Simulation summary

compound	case	method	remark	result
gas-phase reaction TiCp(OMe)3 + SiH4 → TiCpH(OMe)2 + SiH3(OMe)	-	transition-state theory on ωB97M-V//PBE0-D3(BJ)	not checked against measurements	log10 of the rate per molecule in s⁻¹ under 100 Pa of the co-reactant (200 °C) -4.3; log10 of the rate per molecule in s⁻¹ under 100 Pa of the co-reactant (300 °C) -3.3; log10 of the rate per molecule in s⁻¹ under 100 Pa of the co-reactant (400 °C) -2.6
gas-phase reaction MoF6 + H2 → MoHF5 + HF	-	transition-state theory on CCSD(T)//PBE0-D3(BJ)	not checked against measurements	log10 of the rate per molecule in s⁻¹ under 100 Pa of the co-reactant (200 °C) -14.3; log10 of the rate per molecule in s⁻¹ under 100 Pa of the co-reactant (300 °C) -11.0; log10 of the rate per molecule in s⁻¹ under 100 Pa of the co-reactant (400 °C) -8.7
the gas-phase reaction GaEt3 + H2O → GaEt2(OH) + C2H6	-	transition-state theory on CCSD(T)//PBE0-D3(BJ)	not checked against measurements; the barrier from the reactants' complex may be much higher	log10 of the rate per molecule in s⁻¹ under 100 Pa of the co-reactant (200 °C) -3.1; log10 of the rate per molecule in s⁻¹ under 100 Pa of the co-reactant (300 °C) -2.1; log10 of the rate per molecule in s⁻¹ under 100 Pa of the co-reactant (400 °C) -1.4
the gas-phase reaction SnMe(NMe2)3 + HF → SnF(NMe2)3 + CH4	-	transition-state theory on CCSD(T)//PBE0-D3(BJ)	not checked against measurements; the barrier from the reactants' complex may be much higher	log10 of the rate per molecule in s⁻¹ under 100 Pa of the co-reactant (200 °C) -8.7; log10 of the rate per molecule in s⁻¹ under 100 Pa of the co-reactant (300 °C) -6.8; log10 of the rate per molecule in s⁻¹ under 100 Pa of the co-reactant (400 °C) -5.4
the gas-phase reaction Ti(NMe2)4 + HF → TiF(NMe2)3 + HNMe2	-	transition-state theory on r2SCAN-D4//PBE0-D3(BJ)	not checked against measurements; the reactants first form a complex; the barrier from the reactants' complex may be much higher; at the collision or kT/h limit	log10 of the rate per molecule in s⁻¹ under 100 Pa of the co-reactant (200 °C) 6.9; log10 of the rate per molecule in s⁻¹ under 100 Pa of the co-reactant (300 °C) 6.9
gas-phase reaction As(OiPr)3 + NH3 → As(NH2)(OiPr)2 + iPrOH	-	transition-state theory on ωB97M-V//PBE0-D3(BJ)	not checked against measurements; the barrier from the reactants' complex may be much higher	log10 of the rate per molecule in s⁻¹ under 100 Pa of the co-reactant (200 °C) -9.7; log10 of the rate per molecule in s⁻¹ under 100 Pa of the co-reactant (300 °C) -7.7; log10 of the rate per molecule in s⁻¹ under 100 Pa of the co-reactant (400 °C) -6.2
the gas-phase reaction CoCp2 + H2O → CoCp(OH) + CpH	-	transition-state theory on ωB97M(2)//PBE0-D3(BJ)	not checked against measurements; the saddle lies below the separated products; far from the other functionals; a ground state's spin is unsure; the products need a change of spin; the barrier from the reactants' complex may be much higher	log10 of the rate per molecule in s⁻¹ under 100 Pa of the co-reactant (200 °C) -15.5; log10 of the rate per molecule in s⁻¹ under 100 Pa of the co-reactant (300 °C) -12.3; log10 of the rate per molecule in s⁻¹ under 100 Pa of the co-reactant (400 °C) -10.0
gas-phase reaction ZrCp2Cl2 + NH3 → ZrCpCl2(NH2) + CpH	-	transition-state theory on ωB97M(2)//PBE0-D3(BJ)	not checked against measurements; the barrier from the reactants' complex may be much higher	log10 of the rate per molecule in s⁻¹ under 100 Pa of the co-reactant (200 °C) -14.2; log10 of the rate per molecule in s⁻¹ under 100 Pa of the co-reactant (300 °C) -11.3; log10 of the rate per molecule in s⁻¹ under 100 Pa of the co-reactant (400 °C) -9.2
gas-phase reaction Ge2H6 + HF → GeH2(GeH3)F + H2	-	transition-state theory on ωB97M-V//PBE0-D3(BJ)	not checked against measurements; the barrier from the reactants' complex may be much higher	log10 of the rate per molecule in s⁻¹ under 100 Pa of the co-reactant (200 °C) -13.2; log10 of the rate per molecule in s⁻¹ under 100 Pa of the co-reactant (300 °C) -10.2; log10 of the rate per molecule in s⁻¹ under 100 Pa of the co-reactant (400 °C) -8.1
the gas-phase reaction Al(iBu)3 + NH3 → Al(iBu)2(NH2) + isobutane	-	transition-state theory on CCSD(T)//PBE0-D3(BJ)	not checked against measurements; the barrier from the reactants' complex may be much higher	log10 of the rate per molecule in s⁻¹ under 100 Pa of the co-reactant (200 °C) -0.1; log10 of the rate per molecule in s⁻¹ under 100 Pa of the co-reactant (300 °C) 0.4; log10 of the rate per molecule in s⁻¹ under 100 Pa of the co-reactant (400 °C) 0.8
gas-phase reaction Sn(hmds)2 + H2O → Sn(hmds)(OH) + SiMe3(NHSiMe3)	hmds: bis(trimethylsilyl)amido	transition-state theory on ωB97M(2)//PBE0-D3(BJ)	not checked against measurements; the reactants first form a complex; the barrier from the reactants' complex may be much higher	log10 of the rate per molecule in s⁻¹ under 100 Pa of the co-reactant (200 °C) 2.7; log10 of the rate per molecule in s⁻¹ under 100 Pa of the co-reactant (300 °C) 2.6; log10 of the rate per molecule in s⁻¹ under 100 Pa of the co-reactant (400 °C) 2.4
the gas-phase reaction HfEt4 + H2S → HfEt3(SH) + C2H6	-	transition-state theory on CCSD(T)//PBE0-D3(BJ)	not checked against measurements; the barrier from the reactants' complex may be much higher	log10 of the rate per molecule in s⁻¹ under 100 Pa of the co-reactant (200 °C) 0.4; log10 of the rate per molecule in s⁻¹ under 100 Pa of the co-reactant (300 °C) 0.6; log10 of the rate per molecule in s⁻¹ under 100 Pa of the co-reactant (400 °C) 0.8
gas-phase reaction SiH3Me + H2O → SiH3(OH) + CH4	-	transition-state theory on ωB97M(2)//PBE0-D3(BJ)	not checked against measurements; the barrier from the reactants' complex may be much higher	log10 of the rate per molecule in s⁻¹ under 100 Pa of the co-reactant (200 °C) -18.7; log10 of the rate per molecule in s⁻¹ under 100 Pa of the co-reactant (300 °C) -14.9; log10 of the rate per molecule in s⁻¹ under 100 Pa of the co-reactant (400 °C) -12.2
gas-phase reaction Ta(NtBu)(NEt2)3 + H2 → Ta(NtBu)H(NEt2)2 + HNEt2	-	transition-state theory on ωB97M-V//PBE0-D3(BJ)	not checked against measurements	log10 of the rate per molecule in s⁻¹ under 100 Pa of the co-reactant (200 °C) -9.0; log10 of the rate per molecule in s⁻¹ under 100 Pa of the co-reactant (300 °C) -6.8; log10 of the rate per molecule in s⁻¹ under 100 Pa of the co-reactant (400 °C) -5.3
gas-phase reaction IrCl(PF3)2 + H2 → IrH(PF3)2 + HCl	-	transition-state theory on ωB97M-V//PBE0-D3(BJ)	not checked against measurements; the saddle lies below the separated products; oxidative addition wasn't searched	log10 of the rate per molecule in s⁻¹ under 100 Pa of the co-reactant (200 °C) -2.9; log10 of the rate per molecule in s⁻¹ under 100 Pa of the co-reactant (300 °C) -0.8; log10 of the rate per molecule in s⁻¹ under 100 Pa of the co-reactant (400 °C) 0.6
gas-phase reaction SnMe4 + NH3 → SnMe3(NH2) + CH4	-	transition-state theory on ωB97M-V//PBE0-D3(BJ)	not checked against measurements; the barrier from the reactants' complex may be much higher	log10 of the rate per molecule in s⁻¹ under 100 Pa of the co-reactant (200 °C) -15.9; log10 of the rate per molecule in s⁻¹ under 100 Pa of the co-reactant (300 °C) -12.5; log10 of the rate per molecule in s⁻¹ under 100 Pa of the co-reactant (400 °C) -10.1
gas-phase reaction SiMe(OMe)3 + NH3 → Si(NH2)(OMe)3 + CH4	-	transition-state theory on r2SCAN-D4//PBE0-D3(BJ)	not checked against measurements; the barrier from the reactants' complex may be much higher	log10 of the rate per molecule in s⁻¹ under 100 Pa of the co-reactant (200 °C) -20.1; log10 of the rate per molecule in s⁻¹ under 100 Pa of the co-reactant (300 °C) -16.2; log10 of the rate per molecule in s⁻¹ under 100 Pa of the co-reactant (400 °C) -13.5
the gas-phase reaction Te(OtBu)2 + H2O → Te(OH)(OtBu) + tBuOH	-	transition-state theory on ωB97M(2)//ωB97M-V	not checked against measurements; the barrier from the reactants' complex may be much higher	log10 of the rate per molecule in s⁻¹ under 100 Pa of the co-reactant (200 °C) -4.9; log10 of the rate per molecule in s⁻¹ under 100 Pa of the co-reactant (300 °C) -3.7; log10 of the rate per molecule in s⁻¹ under 100 Pa of the co-reactant (400 °C) -2.8
gas-phase reaction Nb(OEt)5 + H2 → NbH(OEt)4 + EtOH	-	transition-state theory on ωB97M(2)//PBE0-D3(BJ)	not checked against measurements; the saddle lies below the separated products	log10 of the rate per molecule in s⁻¹ under 100 Pa of the co-reactant (200 °C) -9.0; log10 of the rate per molecule in s⁻¹ under 100 Pa of the co-reactant (300 °C) -6.8; log10 of the rate per molecule in s⁻¹ under 100 Pa of the co-reactant (400 °C) -5.3
gas-phase reaction SiCl4 + HF → SiFCl3 + HCl	-	transition-state theory on r2SCAN-D4//PBE0-D3(BJ)	not checked against measurements; the barrier from the reactants' complex may be much higher	log10 of the rate per molecule in s⁻¹ under 100 Pa of the co-reactant (200 °C) -8.1; log10 of the rate per molecule in s⁻¹ under 100 Pa of the co-reactant (300 °C) -6.1; log10 of the rate per molecule in s⁻¹ under 100 Pa of the co-reactant (400 °C) -4.7
gas-phase reaction Si(nPr)(OMe)3 + HF → Si(nPr)F(OMe)2 + MeOH	-	transition-state theory on r2SCAN-D4//PBE0-D3(BJ)	not checked against measurements; the barrier from the reactants' complex may be much higher	log10 of the rate per molecule in s⁻¹ under 100 Pa of the co-reactant (200 °C) -2.8; log10 of the rate per molecule in s⁻¹ under 100 Pa of the co-reactant (300 °C) -1.9; log10 of the rate per molecule in s⁻¹ under 100 Pa of the co-reactant (400 °C) -1.3
the gas-phase reaction Mo(NMe2)4 + NH3 → Mo(NH2)(NMe2)3 + HNMe2	-	transition-state theory on PBE0-D3(BJ)	not checked against measurements; the barrier from the reactants' complex may be much higher	log10 of the rate per molecule in s⁻¹ under 100 Pa of the co-reactant (200 °C) -4.0; log10 of the rate per molecule in s⁻¹ under 100 Pa of the co-reactant (300 °C) -2.9; log10 of the rate per molecule in s⁻¹ under 100 Pa of the co-reactant (400 °C) -2.1
gas-phase reaction Pt(MeCp)Me3 + H2O → Pt(MeCp)Me2(OH) + CH4	-	transition-state theory on CCSD(T)//PBE0-D3(BJ)	not checked against measurements; the barrier from the reactants' complex may be much higher	log10 of the rate per molecule in s⁻¹ under 100 Pa of the co-reactant (200 °C) -18.4; log10 of the rate per molecule in s⁻¹ under 100 Pa of the co-reactant (300 °C) -14.8; log10 of the rate per molecule in s⁻¹ under 100 Pa of the co-reactant (400 °C) -12.2
the gas-phase reaction HfCp(NMe2)3 + HF → HfCpF(NMe2)2 + HNMe2	-	transition-state theory on ωB97M-V//PBE0-D3(BJ)	not checked against measurements; the reactants first form a complex; the barrier from the reactants' complex may be much higher	log10 of the rate per molecule in s⁻¹ under 100 Pa of the co-reactant (300 °C) 6.2; log10 of the rate per molecule in s⁻¹ under 100 Pa of the co-reactant (400 °C) 5.5